Relaxed structures from a DFT study of these cases:
- an O vacancy with added 2 H near the interface of Al2O3 on GaN(0001)
- an O vacancy near the interface of Al2O3 on GaN(0001)

They can include metastable forms and reference structures, such as a clean host or a free molecule. Learned potentials proposed many of the starting structures, and made any amorphous part.

A periodic cell (Al52Ga75H6N75O78, charge +4), relaxed in r2SCAN:
286
Lattice="11.4785 0 0 -0.4415 11.47 0 -0.3313 -0.3754 23.6772" pbc="T T T"
N 0.796 10.081 0.043
N 8.757 2.455 0.132
N 2.535 4 0.079
N 7.875 5.492 0.067
N 6.963 8.549 0.15
N 6.545 0.168 0.228
N 0.342 1.68 0.201
N 10.963 4.778 0.206
N 4.747 6.268 0.17
N 3.9 9.361 0.195
N 1.687 7.053 0.261
N 10.053 7.82 0.302
N 9.161 10.874 0.3
Ga 5.168 1.472 0.681
Ga 2.162 2.188 0.712
Ga 7.37 3.728 0.705
Ga 10.485 2.985 0.814
Ga 4.321 4.471 0.764
Ga 1.25 5.24 0.839
Ga 6.554 6.749 0.784
Ga 3.483 7.57 0.836
Ga 0.35 8.35 0.848
Ga 5.672 9.826 0.827
Ga 2.547 10.626 0.758
Ga 10.971 11.33 0.812
Ga 8.304 0.723 0.859
Ga 9.579 6.006 0.855
Ga 8.685 9.072 0.901
N 5.195 1.436 2.663
N 2.124 2.196 2.675
N 10.515 2.96 2.749
N 7.406 3.721 2.689
N 4.318 4.483 2.716
N 6.537 6.777 2.738
N 2.55 10.615 2.716
N 8.296 0.684 2.781
N 1.246 5.255 2.769
N 9.622 6.01 2.788
N 3.446 7.553 2.767
N 0.366 8.319 2.781
N 8.734 9.077 2.819
N 5.657 9.847 2.76
N 10.967 11.365 2.75
Ga 3.444 0.931 3.339
Ga 5.647 3.207 3.335
Ga 6.516 0.175 3.361
Ga 0.371 1.688 3.365
Ga 8.736 2.473 3.376
Ga 2.566 3.964 3.368
Ga 10.957 4.739 3.397
Ga 7.845 5.492 3.371
Ga 4.771 6.263 3.364
Ga 1.687 7.037 3.407
Ga 10.073 7.798 3.407
Ga 6.961 8.56 3.401
Ga 3.883 9.347 3.369
Ga 0.807 10.101 3.405
Ga 9.188 10.877 3.389
N 6.528 0.165 5.313
N 3.44 0.927 5.301
N 0.368 1.686 5.325
N 8.753 2.457 5.331
N 5.651 3.214 5.298
N 2.559 3.967 5.328
N 7.86 5.506 5.325
N 4.77 6.273 5.323
N 6.976 8.574 5.345
N 3.885 9.334 5.324
N 9.197 10.871 5.338
N 10.961 4.734 5.353
N 1.682 7.024 5.363
N 10.083 7.795 5.368
N 0.801 10.087 5.36
Ga 8.297 0.668 5.938
Ga 5.204 1.434 5.931
Ga 7.415 3.721 5.933
Ga 4.326 4.486 5.933
Ga 6.539 6.786 5.938
Ga 8.749 9.086 5.942
Ga 5.649 9.855 5.948
Ga 2.575 10.617 5.942
Ga -0.077 -0.091 5.959
Ga 2.125 2.19 5.97
Ga 10.521 2.949 5.967
Ga 1.245 5.235 5.978
Ga 9.626 6 5.953
Ga 3.452 7.55 5.951
Ga 0.371 8.302 5.984
N -0.062 -0.096 7.924
N 8.303 0.652 7.896
N 5.202 1.434 7.886
N 2.124 2.188 7.949
N 10.529 2.942 7.942
N 7.424 3.72 7.889
N 4.321 4.497 7.894
N 9.63 5.991 7.927
N 6.553 6.805 7.893
N 3.445 7.548 7.924
N 8.768 9.088 7.903
N 5.648 9.859 7.909
N 2.58 10.613 7.897
N 1.242 5.22 7.966
N 0.387 8.286 7.994
Ga 6.531 0.179 8.528
Ga 3.458 0.912 8.539
Ga 8.742 2.43 8.504
Ga 5.649 3.216 8.473
Ga 7.84 5.505 8.499
Ga 4.795 6.281 8.493
Ga 10.051 7.782 8.478
Ga 6.991 8.601 8.5
Ga 3.888 9.34 8.53
Ga 0.834 10.118 8.507
Ga 9.204 10.876 8.528
Ga 0.365 1.67 8.583
Ga 2.587 3.96 8.573
Ga 10.947 4.722 8.57
Ga 1.724 6.975 8.555
N 8.73 2.421 10.448
N 5.649 3.234 10.415
N 4.809 6.304 10.432
N 6.506 0.216 10.495
N 3.448 0.889 10.51
N 7.81 5.514 10.479
N 10.075 7.763 10.489
N 7.027 8.649 10.455
N 3.88 9.337 10.488
N 0.859 10.067 10.5
N 9.24 10.884 10.485
N 0.363 1.647 10.603
N 2.612 3.948 10.576
N 10.908 4.717 10.584
N 1.71 6.929 10.678
Ga 0.392 8.266 10.762
Ga 7.408 3.698 10.994
Ga 4.405 4.535 11.049
Ga 9.545 5.994 11.033
Ga 5.184 1.499 11.083
Ga 2.156 2.149 11.127
Ga 10.446 2.9 11.104
Ga 6.544 6.861 11.068
Ga 3.517 7.559 11.11
Ga 8.802 9.129 11.051
Ga 5.661 9.895 11.051
Ga 8.294 0.648 11.164
Ga 2.602 10.594 11.184
Ga -0.494 11.291 11.179
Ga 1.212 5.096 11.265
H 8.308 0.516 12.694
O 7.348 3.44 12.845
O 4.821 2.033 12.901
O 4.856 4.77 12.905
O 6.71 7.364 12.854
O 3.968 7.514 12.905
O 9.216 9.031 12.921
O 5.431 9.938 12.896
O 10.305 2.732 13.025
O 1.078 4.363 13.012
O 9.127 6.255 13.037
O -0.192 10.785 12.998
O 1.989 1.867 13.064
O 2.66 10.809 13.103
H 10.092 6.348 13.251
Al 0.498 2.673 13.723
Al 5.718 3.404 13.73
Al 8.202 7.816 13.703
Al 5.391 8.33 13.815
Al 8.701 2.957 13.891
Al 4.166 6.06 13.87
Al 4.243 10.709 13.958
Al 3.477 2.003 14.101
Al 10.437 9.66 14.12
Al 1.614 -0.136 14.176
O -0.337 6.046 14.392
O 8.501 1.388 14.727
Al 1.145 5.028 14.687
O 0.226 1.069 14.845
O 2.696 5.863 14.776
H -0.167 6.899 14.812
O 6.979 8.664 14.869
O 5.346 0.552 14.964
O 4.2 3.378 15.014
O 5.199 6.822 15.037
O 4.319 9.331 15.031
O 9.094 4.111 15.14
O 9.474 7.736 15.147
O 6.729 3.056 15.216
Al 9.337 5.835 15.153
O 0.568 9.818 15.171
Al 9.989 0.686 15.33
O 2.901 0.755 15.269
O 0.937 3.369 15.315
O 9.327 10.424 15.269
Al 6.884 1.212 15.583
O 7.579 5.965 15.839
Al 7.86 9.73 15.993
Al 6.491 7.348 16.177
Al 7.473 4.23 16.366
O 0.944 5.871 16.468
Al 2.585 6.414 16.469
O 7.106 11.166 16.54
Al 4.319 0.845 16.579
Al 0.574 2.02 16.592
O 2.431 8.171 16.713
Al 3.992 9.11 16.713
O 10.274 1.5 16.805
Al 4.356 3.851 16.753
Al 0.938 9.271 16.843
O 9.852 5.956 16.951
Al 9.503 7.71 17.097
O 6.025 1.486 17.183
O 7.875 8.379 17.15
O 3.72 2.355 17.434
O 5.943 4.445 17.413
Al -0.188 5.055 17.404
O 5.236 7.975 17.358
O 10.78 8.868 17.441
O 3.324 5.175 17.471
O 3.906 10.725 17.451
O 0.03 3.388 17.686
O 1.383 1.118 17.843
O 8.625 3.915 17.785
Al 7.06 0.454 18.09
Al 9.593 2.47 18.084
O 1.532 9.841 18.451
O 8.464 1.223 18.736
Al 8.979 5.452 18.784
O 9.621 7.239 19.031
Al 5.053 7.667 19.11
Al 1.505 -0.023 19.156
Al 3.48 2.361 19.202
Al 5.897 4.657 19.242
O 10.842 5.073 19.202
Al 10.252 9.344 19.164
O 5.859 10.832 19.241
O 1.625 6.637 19.327
O 3.704 8.8 19.349
O 8.643 10.145 19.313
O -0.66 11.025 19.348
O 2.155 3.613 19.407
Al 2.926 5.31 19.385
Al 4.048 10.645 19.372
Al 0.349 3.361 19.523
O 4.647 6 19.465
O 3.339 0.598 19.568
O 10.528 2.175 19.603
Al 1.921 8.45 19.629
Al 9.803 0.477 19.704
O 7.519 5.221 19.747
O 4.919 3.266 19.751
Al -0.208 6.727 19.879
O 6.496 8.119 19.917
Al 7.076 9.726 19.866
O 0.098 8.499 20.066
O 1.567 -0.29 21.128
O 0.51 3.681 21.334
O 3.016 5.166 21.291
O 3.937 10.602 21.296
O 9.296 0.606 21.428
O 6.766 2.084 21.366
O 2.023 8.621 21.446
O 3.395 2.286 21.48
O 10.713 6.263 21.523
O 8.983 3.874 21.585
O 5.808 4.788 21.578
O 7.226 9.769 21.631
Al 3.136 0.443 21.698
Al 5.302 2.949 21.651
Al 7.597 5.136 21.742
O 8.001 6.924 21.731
O 4.814 7.657 21.711
O 10.01 9.246 21.715
Al 0.475 9.605 21.795
Al 8.372 2.127 21.933
Al 2.24 3.661 21.886
Al 6.62 8.082 21.896
Al 4.467 5.911 21.992
Al 3.638 8.996 22.032
Al 10.59 4.506 22.058
Al 9.601 7.52 22.167
Al 8.75 10.463 22.17
H 6.258 -0.233 22.884
H -0.023 1.278 22.857
H 1.369 6.702 22.918
N 3.096 0.511 23.646
N 5.267 2.861 23.659

A periodic cell (Al52Ga75H6N75O78, charge +2), relaxed in r2SCAN:
286
Lattice="11.4785 0 0 -0.4415 11.47 0 -0.3313 -0.3754 23.6772" pbc="T T T"
N 7.864 5.498 0.041
N 8.738 2.458 0.121
N 2.526 4.003 0.07
N 10.956 4.781 0.146
N 0.796 10.091 0.056
N 6.539 0.17 0.242
N 0.335 1.686 0.203
N 4.754 6.266 0.18
N 6.965 8.558 0.157
N 3.906 9.364 0.204
N 1.685 7.057 0.259
N 10.047 7.834 0.298
N 9.159 10.895 0.294
Ga 5.16 1.483 0.676
Ga 2.157 2.195 0.708
Ga 7.353 3.739 0.685
Ga 10.473 3.001 0.788
Ga 4.313 4.463 0.751
Ga 1.231 5.236 0.813
Ga 9.576 6.004 0.816
Ga 6.561 6.752 0.782
Ga 3.481 7.569 0.83
Ga 0.345 8.352 0.844
Ga 5.671 9.826 0.841
Ga 2.547 10.627 0.76
Ga 10.967 11.337 0.819
Ga 8.297 0.731 0.864
Ga 8.686 9.087 0.894
N 5.181 1.429 2.668
N 2.108 2.187 2.68
N 10.497 2.957 2.736
N 7.393 3.716 2.683
N 4.304 4.473 2.715
N 6.531 6.773 2.742
N 2.538 10.608 2.72
N 8.285 0.678 2.791
N 1.226 5.245 2.753
N 9.609 6.001 2.763
N 3.434 7.547 2.765
N 0.351 8.313 2.778
N 8.721 9.077 2.818
N 5.647 9.84 2.775
N 10.95 11.359 2.758
Ga 3.429 0.921 3.346
Ga 5.637 3.2 3.337
Ga 6.502 0.171 3.371
Ga 0.351 1.682 3.368
Ga 8.721 2.47 3.379
Ga 2.548 3.958 3.364
Ga 10.939 4.734 3.393
Ga 7.838 5.482 3.369
Ga 4.761 6.254 3.358
Ga 1.67 7.025 3.399
Ga 10.055 7.787 3.397
Ga 6.954 8.553 3.414
Ga 3.866 9.34 3.377
Ga 0.794 10.093 3.407
Ga 9.174 10.868 3.41
N 6.509 0.153 5.324
N 3.417 0.902 5.312
N 0.338 1.661 5.331
N 8.73 2.44 5.341
N 5.638 3.195 5.304
N 2.535 3.949 5.328
N 7.844 5.484 5.327
N 4.753 6.256 5.316
N 1.657 7.006 5.349
N 3.86 9.325 5.331
N 10.935 4.717 5.353
N 10.055 7.775 5.353
N 6.959 8.558 5.362
N 0.778 10.069 5.353
N 9.174 10.848 5.365
Ga 5.179 1.417 5.945
Ga 4.309 4.467 5.927
Ga 6.522 6.761 5.947
Ga 3.426 7.532 5.945
Ga 8.275 0.651 5.962
Ga 2.098 2.166 5.969
Ga 10.498 2.931 5.979
Ga 7.398 3.707 5.962
Ga 1.219 5.223 5.987
Ga 9.605 5.991 5.972
Ga 0.34 8.284 5.985
Ga 8.738 9.054 5.981
Ga 5.625 9.843 5.957
Ga 2.535 10.592 5.974
Ga 10.946 11.347 5.988
N 8.271 0.628 7.927
N 5.164 1.41 7.9
N 2.086 2.145 7.942
N 7.404 3.698 7.928
N 4.304 4.466 7.883
N 9.6 5.977 7.938
N 6.529 6.768 7.898
N 3.417 7.527 7.897
N 0.343 8.255 7.944
N 5.617 9.85 7.915
N 2.515 10.575 7.933
N 10.5 2.905 7.953
N 1.208 5.201 7.969
N 8.753 9.037 7.95
N -0.522 11.315 7.954
Ga 8.723 2.403 8.545
Ga 5.62 3.188 8.504
Ga 2.564 3.921 8.532
Ga 4.756 6.259 8.48
Ga 6.945 8.569 8.495
Ga 3.851 9.311 8.527
Ga 9.179 10.843 8.543
Ga 6.49 0.167 8.565
Ga 3.418 0.875 8.561
Ga 0.331 1.616 8.597
Ga 10.896 4.7 8.576
Ga 7.83 5.492 8.561
Ga 1.673 6.999 8.569
Ga 10.078 7.738 8.587
Ga 0.778 10.012 8.624
N 5.615 3.202 10.449
N 4.771 6.277 10.408
N 6.941 8.62 10.445
N 6.449 0.227 10.539
N 3.397 0.851 10.532
N 8.723 2.382 10.508
N 2.598 3.878 10.52
N 7.796 5.493 10.542
N 1.704 6.933 10.544
N 3.84 9.311 10.475
N 9.191 10.828 10.507
N 0.311 1.563 10.607
N 10.862 4.688 10.576
N 10.073 7.709 10.58
N 0.782 9.917 10.608
Ga 8.744 9.031 10.912
Ga 7.381 3.672 11.027
Ga 1.223 5.129 10.985
Ga 2.091 2.106 11.124
Ga 10.46 2.87 11.128
Ga 4.369 4.521 11.053
Ga 6.483 6.825 11.094
Ga 3.475 7.527 11.08
Ga 5.589 9.893 11.069
Ga 8.252 0.603 11.179
Ga 5.091 1.505 11.188
Ga 2.523 10.531 11.171
Ga -0.531 11.182 11.236
Ga 9.521 5.978 11.263
Ga 0.375 8.092 11.43
H 8.316 0.369 12.722
O 1.206 4.784 12.838
O 7.317 3.319 12.859
O 4.862 4.843 12.869
O 6.543 7.407 12.857
O 3.856 7.503 12.899
O 8.896 9.123 12.943
O 5.271 10.029 12.888
O 4.591 2.124 13.006
O 1.765 1.998 13.055
O 10.412 2.932 13.099
O 9.072 6.234 13.132
H 8.415 9.96 13.106
O -0.285 10.731 13.138
O 2.514 10.83 13.057
Al 5.656 3.413 13.741
Al 0.562 3.386 13.761
Al 0.91 6.264 13.79
Al 8.046 7.623 13.762
Al 5.229 8.424 13.811
Al 8.736 2.943 13.893
Al 4.066 6.049 13.921
Al 1.58 0.226 13.951
Al 4.098 10.942 13.987
Al 10.48 9.353 14.241
Al 3.11 2.437 14.336
H 1.406 9.069 14.641
O 2.439 6.178 14.728
O 8.654 1.382 14.757
O -0.23 5.348 14.851
Al 9.434 5.811 14.906
O 6.927 8.703 14.866
O 5.572 0.528 14.98
O 4.184 3.771 14.975
O 9.624 7.783 15.038
O 4.202 9.467 14.989
O 3.143 0.785 15.096
O 8.981 4.115 15.128
O 5.052 6.901 15.091
O 0.436 0.774 15.216
O 1.523 3.1 15.232
O 6.677 3.051 15.224
O 0.643 9.257 15.212
O 9.382 10.366 15.253
Al 10.149 0.626 15.42
Al 7.032 1.243 15.605
O 7.553 6.072 15.554
Al 7.903 9.703 15.996
Al 6.462 7.373 16.146
Al 7.481 4.329 16.247
Al 4.525 0.897 16.497
Al 2.506 6.537 16.457
Al 0.739 2.094 16.62
O 7.245 11.169 16.592
Al 4.363 4.031 16.729
Al -0.084 5.251 16.662
Al 4.092 9.238 16.697
O 10.379 1.674 16.79
O 2.671 8.24 16.798
O 9.756 5.923 16.885
O 0.785 6.769 16.89
Al 0.936 8.748 16.994
Al 9.55 7.672 17.102
O 7.919 8.316 17.093
O 6.157 1.517 17.207
O 3.824 2.422 17.238
O 5.95 4.627 17.345
O 0.256 3.728 17.438
O 3.209 5.25 17.403
O 5.336 8.122 17.371
O 10.691 8.978 17.424
O 4.002 10.827 17.471
O 8.533 3.915 17.721
Al 9.506 2.515 18.031
Al 7.123 0.437 18.112
O 1.56 1.417 18.084
O 1.518 9.779 18.448
O 8.507 1.234 18.75
Al 9.06 5.408 18.712
Al 3.318 2.34 18.951
O 9.661 7.229 18.981
Al 5.074 7.718 19.088
Al 10.296 9.406 19.133
Al 1.574 -0.028 19.152
Al 5.901 4.676 19.209
Al 0.354 3.545 19.344
O 10.738 5.018 19.348
O 5.919 10.843 19.278
O -0.609 11.104 19.276
O 10.585 2.286 19.431
O 2.177 3.698 19.369
Al 2.938 5.352 19.398
O 4.651 6.044 19.401
O 3.744 8.853 19.427
O 8.695 10.179 19.356
Al 4.113 10.686 19.403
O 1.667 6.665 19.46
O 3.397 0.611 19.578
O 4.832 3.286 19.637
Al 9.892 0.579 19.688
O 7.549 5.222 19.708
Al 1.947 8.462 19.696
Al -0.211 6.695 19.835
O 6.511 8.137 19.939
Al 7.132 9.729 19.884
O 0.091 8.514 20.073
O 1.592 -0.289 21.117
O 6.744 2.098 21.325
O 0.537 3.678 21.281
O 3.055 5.162 21.306
O 3.976 10.637 21.338
O 9.353 0.67 21.411
O 3.414 2.295 21.537
O 5.807 4.787 21.515
O 10.752 6.313 21.544
O 2.033 8.655 21.496
Al 5.249 2.946 21.555
O 8.973 3.869 21.578
O 7.257 9.787 21.648
Al 3.155 0.47 21.695
Al 7.607 5.145 21.669
O 8.018 6.938 21.727
O 4.831 7.658 21.736
O 10.034 9.287 21.744
Al 0.479 9.614 21.803
Al 8.346 2.153 21.919
Al 2.239 3.658 21.855
Al 6.636 8.093 21.9
Al 10.611 4.519 21.959
Al 4.486 5.91 22.004
Al 3.664 9.015 22.035
Al 9.623 7.542 22.154
Al 8.779 10.51 22.155
H 6.248 -0.238 22.898
H -0.025 1.286 22.859
H 1.356 6.707 22.916
N 5.264 2.865 23.644
N 3.088 0.512 23.656

A periodic cell (Al52Ga75H6N75O78, charge +2), relaxed in r2SCAN:
286
Lattice="11.4785 0 0 -0.4415 11.47 0 -0.3313 -0.3754 23.6772" pbc="T T T"
N 7.869 5.504 0.044
N 0.799 10.096 0.047
N 8.745 2.464 0.126
N 2.534 4.008 0.063
N 10.961 4.787 0.138
N 6.543 0.176 0.236
N 0.339 1.691 0.198
N 4.754 6.272 0.183
N 6.965 8.561 0.155
N 3.906 9.369 0.194
N 1.687 7.064 0.254
N 10.049 7.84 0.299
N 9.161 10.898 0.295
Ga 5.165 1.488 0.672
Ga 2.16 2.201 0.702
Ga 7.36 3.745 0.686
Ga 10.481 3.009 0.785
Ga 4.316 4.47 0.752
Ga 1.236 5.243 0.804
Ga 9.582 6.009 0.813
Ga 6.563 6.756 0.782
Ga 3.482 7.577 0.828
Ga 0.348 8.36 0.84
Ga 5.671 9.832 0.833
Ga 2.55 10.635 0.751
Ga 10.971 11.342 0.813
Ga 8.301 0.735 0.863
Ga 8.686 9.091 0.894
N 5.185 1.438 2.662
N 2.112 2.196 2.673
N 10.503 2.965 2.732
N 7.395 3.725 2.68
N 4.308 4.482 2.713
N 1.231 5.256 2.745
N 6.533 6.782 2.74
N 2.542 10.617 2.712
N 8.287 0.686 2.788
N 9.613 6.009 2.76
N 3.437 7.557 2.762
N 0.355 8.323 2.773
N 8.723 9.085 2.817
N 5.648 9.848 2.768
N 10.954 11.368 2.752
Ga 3.433 0.93 3.339
Ga 5.64 3.208 3.333
Ga 6.504 0.179 3.367
Ga 0.355 1.69 3.361
Ga 8.724 2.479 3.372
Ga 2.55 3.968 3.358
Ga 10.944 4.744 3.386
Ga 7.841 5.491 3.366
Ga 4.763 6.265 3.356
Ga 1.674 7.035 3.393
Ga 10.059 7.796 3.391
Ga 6.955 8.562 3.41
Ga 3.869 9.35 3.373
Ga 0.798 10.103 3.402
Ga 9.178 10.877 3.405
N 6.51 0.163 5.32
N 3.421 0.914 5.303
N 0.343 1.672 5.325
N 8.732 2.453 5.331
N 5.641 3.204 5.299
N 2.538 3.963 5.32
N 10.938 4.731 5.344
N 7.845 5.495 5.322
N 4.755 6.269 5.313
N 1.662 7.021 5.343
N 10.059 7.786 5.345
N 3.863 9.337 5.328
N 0.782 10.082 5.349
N 6.96 8.568 5.358
N 9.179 10.86 5.36
Ga 5.18 1.428 5.944
Ga 4.313 4.479 5.92
Ga 6.524 6.771 5.945
Ga 3.429 7.546 5.946
Ga 8.277 0.664 5.951
Ga 2.105 2.179 5.96
Ga 10.5 2.945 5.965
Ga 7.4 3.717 5.956
Ga 1.221 5.238 5.978
Ga 9.606 6.003 5.965
Ga 0.342 8.296 5.978
Ga 8.74 9.063 5.969
Ga 5.627 9.853 5.956
Ga 2.541 10.607 5.969
Ga 10.95 11.36 5.983
N 8.273 0.644 7.913
N 5.163 1.421 7.9
N 2.096 2.165 7.928
N 10.5 2.924 7.934
N 7.403 3.709 7.92
N 4.311 4.481 7.871
N 9.599 5.992 7.929
N 6.531 6.777 7.897
N 3.421 7.545 7.901
N 0.342 8.273 7.938
N 8.754 9.045 7.936
N 5.62 9.859 7.915
N 2.523 10.592 7.927
N 1.209 5.225 7.955
N -0.518 11.331 7.956
Ga 8.725 2.419 8.536
Ga 5.62 3.2 8.504
Ga 2.567 3.947 8.517
Ga 4.757 6.269 8.479
Ga 6.951 8.577 8.489
Ga 3.853 9.33 8.536
Ga 9.171 10.85 8.516
Ga 6.494 0.18 8.556
Ga 3.416 0.891 8.571
Ga 0.341 1.649 8.57
Ga 10.899 4.716 8.562
Ga 7.833 5.498 8.557
Ga 1.673 7.019 8.566
Ga 10.077 7.75 8.582
Ga 0.795 10.024 8.606
N 5.611 3.211 10.447
N 4.77 6.287 10.41
N 6.953 8.623 10.441
N 6.463 0.231 10.527
N 3.387 0.869 10.541
N 8.726 2.399 10.495
N 2.596 3.927 10.483
N 7.802 5.495 10.54
N 1.697 6.976 10.543
N 3.837 9.342 10.489
N 9.186 10.832 10.483
N 0.324 1.605 10.577
N 10.864 4.705 10.551
N 10.074 7.717 10.575
N 0.797 9.939 10.61
Ga 8.75 9.038 10.932
Ga 7.375 3.675 11.038
Ga 1.223 5.167 10.971
Ga 5.605 9.897 11.048
Ga 2.108 2.166 11.138
Ga 10.462 2.895 11.121
Ga 4.36 4.528 11.052
Ga 6.489 6.826 11.074
Ga 3.475 7.549 11.074
Ga -0.514 11.235 11.064
Ga 8.26 0.623 11.165
Ga 5.102 1.499 11.186
Ga 2.525 10.566 11.224
Ga 9.53 5.979 11.256
Ga 0.363 8.123 11.427
H 8.37 0.41 12.707
O 1.124 4.932 12.813
O 6.546 7.36 12.849
O 7.303 3.3 12.865
O 4.794 4.777 12.898
O 3.874 7.509 12.888
O 5.344 10.007 12.879
O 4.662 1.967 13
O 1.829 2.333 12.975
O 8.908 9.053 12.957
O 10.407 2.95 13.081
O 9.096 6.207 13.144
O -0.358 10.747 13.08
O 2.54 10.794 13.141
H 8.443 9.882 13.175
H 11.173 0.081 13.465
Al 5.604 3.325 13.749
Al 0.568 3.479 13.736
Al 0.885 6.352 13.829
Al 8.042 7.563 13.758
Al 5.259 8.393 13.805
Al 8.735 2.919 13.882
Al 4.047 6.055 13.896
Al 4.192 10.909 13.953
Al 2.971 2.35 14.368
Al 10.522 9.222 14.38
Al 1.263 11.127 14.466
O 2.44 6.175 14.72
O 8.633 1.36 14.771
O -0.224 5.317 14.854
Al 9.442 5.763 14.92
O 6.944 8.653 14.862
O 5.53 0.521 15.028
O 4.138 3.603 14.989
O 4.284 9.455 14.99
O 0.356 0.703 15.143
O 8.977 4.074 15.139
O 5.057 6.859 15.08
O 9.677 7.726 15.09
O 3.049 0.723 15.24
O 6.659 3.029 15.228
O 0.665 9.544 15.225
O 9.347 10.323 15.228
O 1.435 3.062 15.255
Al 10.081 0.583 15.5
O 7.568 6.048 15.535
Al 7.007 1.239 15.62
Al 7.882 9.665 16.008
Al 6.461 7.329 16.145
Al 7.469 4.303 16.238
Al 2.5 6.561 16.444
Al 4.501 0.887 16.548
Al 0.696 2.092 16.628
O 7.257 11.152 16.599
Al 4.326 3.998 16.716
Al -0.066 5.247 16.663
Al 4.11 9.225 16.689
O 10.362 1.666 16.812
O 0.77 6.795 16.823
O 2.672 8.26 16.792
O 9.762 5.886 16.907
Al 0.943 8.848 16.909
Al 9.568 7.642 17.123
O 7.925 8.274 17.092
O 6.156 1.501 17.231
O 3.823 2.41 17.315
O 5.927 4.619 17.321
O 3.187 5.247 17.381
O 5.342 8.096 17.366
O 10.688 8.971 17.424
O 0.237 3.73 17.466
O 4.011 10.802 17.487
O 8.506 3.9 17.731
O 1.498 1.374 18.047
Al 7.127 0.419 18.124
Al 9.495 2.517 18.056
O 1.514 9.798 18.433
Al 9.063 5.392 18.716
O 8.505 1.225 18.762
Al 3.4 2.364 19.046
O 9.663 7.213 18.986
Al 1.563 -0.02 19.141
Al 5.072 7.708 19.086
Al 10.297 9.405 19.127
Al 5.911 4.682 19.182
O 8.689 10.168 19.343
O 5.918 10.829 19.285
O -0.616 11.096 19.298
O 10.578 2.282 19.45
Al 0.359 3.533 19.353
O 2.193 3.688 19.377
O 10.728 5.004 19.385
Al 2.928 5.358 19.383
O 4.648 6.031 19.384
O 1.653 6.66 19.434
O 3.739 8.839 19.421
Al 4.107 10.672 19.402
O 3.395 0.611 19.573
Al 9.891 0.574 19.7
O 4.887 3.288 19.667
O 7.544 5.226 19.706
Al 1.934 8.464 19.665
Al -0.214 6.692 19.838
O 6.508 8.127 19.939
Al 7.132 9.716 19.887
O 0.088 8.514 20.066
O 1.594 -0.285 21.115
O 6.754 2.09 21.343
O 0.544 3.672 21.284
O 3.055 5.172 21.298
O 3.973 10.633 21.33
O 9.353 0.665 21.419
O 3.422 2.301 21.505
O 5.813 4.798 21.54
O 2.029 8.651 21.474
Al 5.275 2.96 21.579
O 8.973 3.873 21.579
O 10.763 6.322 21.553
O 7.261 9.78 21.648
Al 3.157 0.469 21.688
Al 7.609 5.15 21.674
O 8.023 6.94 21.726
O 4.83 7.657 21.732
O 10.035 9.287 21.742
Al 2.245 3.665 21.848
Al 0.481 9.615 21.79
Al 8.357 2.154 21.925
Al 10.614 4.524 21.947
Al 6.636 8.089 21.901
Al 4.485 5.913 22.008
Al 3.658 9.01 22.023
Al 9.627 7.546 22.156
Al 8.78 10.506 22.158
H 6.253 -0.23 22.893
H -0.02 1.291 22.854
H 1.358 6.717 22.911
N 3.094 0.521 23.647
N 5.268 2.871 23.645
